monoclinic hafnium oxide (P2$_1$/c), Ta substitutional on Hf neighboring a Sc substitutional on Hf, charge +1, spin 1/2, about C1 symmetry, nucleus: O with 3 Hf at 2.04 to 2.18 Å, 2.72 Å from the atom with the most spin by HSE06 (remark: the sign means little, as η is near 1) -> electric quadrupole interaction constant eQV_zz/h of O-17 1.41 MHz, electric field gradient asymmetry parameter 0.99
α-Al2O3 (R-3c), La on Al's site next to interstitial O, charge +1, spin 1/2, about C1 symmetry, nucleus: O with 1 O at 1.32 Å, 1 Al at 1.78 Å and 1 La at 2.56 Å, part of the defect and with the most spin by r2SCAN on HSE06 geometries -> electric quadrupole interaction constant eQV_zz/h of O-17 14.3 MHz, integrated spin magnetization in the atom's Voronoi volume 0.441 electrons
low quartz (silica), Ga substitutional on Si neighboring an As substitutional on Si, charge -1, spin 1/2, about C1 symmetry, nucleus: O with 2 Si at 1.60 to 1.61 Å, 4.21 Å from the atom with the most spin by r2SCAN on HSE06 geometries (remark: this charge is never the stable one) -> electric quadrupole interaction constant eQV_zz/h of O-17 -4.65 MHz, integrated spin magnetization in the atom's Voronoi volume 0.013 electrons
β-gallium oxide, Mg substitutional on Ga neighboring a Fe substitutional on Ga, charge 0, spin 2, on the Ga site with 6 O at a mean 2.00 Å and the Ga site with 6 O at a mean 2.00 Å, about C1 symmetry, nucleus: O with 1 Fe at 1.79 Å, 1 Ga at 1.88 Å and 1 Mg at 2.13 Å, 1.79 Å from the atom with the most spin by r2SCAN on HSE06 geometries -> electric quadrupole interaction constant eQV_zz/h of O-17 -5.92 MHz, integrated spin magnetization in the atom's Voronoi volume 0.117 electrons
cubic indium oxide, N substitutional on O neighboring a Mg substitutional on In, charge +1, spin 1/2, on the In site with 6 O at a mean 2.19 Å, about C1 symmetry, nucleus: O with 1 N at 1.37 Å and 1 Mg at 2.12 Å, 1.37 Å from the atom with the most spin by r2SCAN on HSE06 geometries -> electric quadrupole interaction constant eQV_zz/h of O-17 -11.3 MHz, integrated spin magnetization in the atom's Voronoi volume 0.233 electrons
rutile GeO2 (P42/mnm), Ru on Ge's site, charge +1, spin 3/2, about D2h symmetry, nucleus: O with 2 Ge at 1.89 Å and 1 Ru at 1.94 Å, 1.94 Å from the atom with the most spin, mean of 2 alike by r2SCAN on HSE06 geometries -> electric quadrupole interaction constant eQV_zz/h of O-17 6.96 MHz, integrated spin magnetization in the atom's Voronoi volume 0.095 electrons
Si2N2O (Cmc21), Bi on Si's site, charge 0, spin 1/2, about C1 symmetry, nucleus: O with 1 Si at 1.63 Å and 1 Bi at 2.10 Å, with the most spin by PBEsol on HSE06 geometries (remark: the sign means little, as η is near 1) -> electric quadrupole interaction constant eQV_zz/h of O-17 3.93 MHz
zircon-type hafnium silicate, Mn substitutional on Hf, charge +2, spin 5/2, about Cs symmetry, nucleus: O with 1 Si at 1.63 Å and 2 Hf at 2.14 to 2.24 Å, 5.12 Å from the atom with the most spin, mean of 2 alike by r2SCAN on HSE06 geometries -> electric quadrupole interaction constant eQV_zz/h of O-17 -2.20 MHz, integrated spin magnetization in the atom's Voronoi volume 0.068 electrons
MgO (magnesium oxide), vacancy on the Mg sublattice neighboring a Li substitutional on Mg, charge -1, spin 1, about C2v symmetry, nucleus: O with 6 Mg at 2.09 to 2.15 Å, 2.89 Å from the atom with the most spin, mean of 2 alike by r2SCAN on HSE06 geometries -> electric quadrupole interaction constant eQV_zz/h of O-17 -0.88 MHz, integrated spin magnetization in the atom's Voronoi volume 0.045 electrons
monoclinic zirconia, Ta substitutional on Zr neighboring a Sc substitutional on Zr, charge +1, spin 1/2, about C1 symmetry, nucleus: O with 3 Zr at 2.06 to 2.16 Å, 2.73 Å from the atom with the most spin by HSE06 (remark: the sign means little, as η is near 1) -> electric quadrupole interaction constant eQV_zz/h of O-17 0.56 MHz, electric field gradient asymmetry parameter 0.92
ZrSiO$_4$ (zirconium silicate) (I4$_1$/amd), P substitutional on Si, charge 0, spin 1/2, about Cs symmetry, nucleus: O with 1 Si at 1.61 Å and 2 Zr at 2.19 Å, 2.19 Å from the atom with the most spin by HSE06 (remark: this charge is never the stable one; the sign means little, as η is near 1) -> electric quadrupole interaction constant eQV_zz/h of O-17 -2.73 MHz, electric field gradient asymmetry parameter 0.97
C-type yttrium oxide, Ge substitutional on Y neighboring a Ge substitutional on Y, charge +1, spin 1/2, on the Y site with 6 O at a mean 2.28 Å and the Y site with 6 O at a mean 2.28 Å, about C1 symmetry, nucleus: O with 3 Y at 2.17 to 2.23 Å, 2.59 Å from the atom with the most spin by r2SCAN on HSE06 geometries (remark: this charge is never the stable one) -> electric quadrupole interaction constant eQV_zz/h of O-17 -2.00 MHz, integrated spin magnetization in the atom's Voronoi volume 0.074 electrons
HfZrO$_4$ (HZO) (Pc), Cr substitutional on Hf, polar orthorhombic phase, Hf and Zr in alternate (001) planes, charge -1, spin 3/2, about C1 symmetry, nucleus: O with 1 Cr at 2.00 Å, 1 Hf at 2.03 Å and 1 Zr at 2.15 Å, 2.0 Å from the atom with the most spin by r2SCAN on HSE06 geometries (remark: the sign means little, as η is near 1) -> electric quadrupole interaction constant eQV_zz/h of O-17 2.31 MHz
hexagonal lanthanum oxide (P$\bar{3}$m1), Co substitutional on La, charge 0, spin 2, about Cs symmetry, nucleus: O with 1 Co at 1.95 Å and 3 La at 2.35 to 2.36 Å, 1.95 Å from the atom with the most spin by r2SCAN on HSE06 geometries -> electric quadrupole interaction constant eQV_zz/h of O-17 -3.14 MHz, integrated spin magnetization in the atom's Voronoi volume 0.179 electrons
cassiterite (tin dioxide), Zn substitutional on Sn, charge 0, spin 1, about C2v symmetry, nucleus: O with 2 Sn at 2.03 Å and 1 Zn at 2.08 Å, 2.92 Å from the atom with the most spin, mean of 2 alike by r2SCAN on HSE06 geometries (remark: a lower, rearranged state exists) -> electric quadrupole interaction constant eQV_zz/h of O-17 5.46 MHz, integrated spin magnetization in the atom's Voronoi volume 0.056 electrons
rutile (titanium dioxide), Os substitutional on Ti, charge +3, spin 1/2, about D2h symmetry, nucleus: O with 3 Ti at 1.93 to 2.00 Å, 3.5 Å from the atom with the most spin, mean of 4 alike by PBEsol on HSE06 geometries (remark: the sign means little, as η is near 1) -> electric quadrupole interaction constant eQV_zz/h of O-17 0.85 MHz